Simulation summary

Formula & Symmetry & Functional & Remark & Result \\
\hline
RuTiZrCa$_3$O$_9$ & Amm2 & PBEsol & doubtful & formation energy -2.73 eV/atom \\
NiMgPI & Pmm2 & LDA & - & volume 23.5 Å³/atom \\